Calculations on KHCl2 (space group P21/m) with DD-RSH-CAM yield a calculated bandgap of 9.2 eV.

With r2SCAN+rVV10, we obtain for PbSiC<sub>3</sub> (space group R3m) (on the lattice of GeSiC3) a density of states within about 0.2 eV of the Fermi energy of 0.159 states/eV per atom.